DFT results

At the harmonic transition-state theory on optB88-vdW//rev-vdW-DF2 level, the reaction Ir(MeCp)(chd)* → Ir(MeCp)* + chd* on Ir(111) precovered with 1.2 (MeCp) per nm² (1.61 nm² cell, chd: 1,3-cyclohexadiene) (remark: the same calculation in rev-vdW-DF2 missed its lab check on clean surfaces' barriers; the path may rise further; only an estimate, as no saddle converged; may be too fast, as any rise to the separated fragments isn't counted) shows a log10 of the forward rate coefficient in s⁻¹ at 200 °C of 1.6, a log10 of the forward rate coefficient in s⁻¹ at 300 °C of 3.5 and a log10 of the forward rate coefficient in s⁻¹ at 400 °C of 4.8.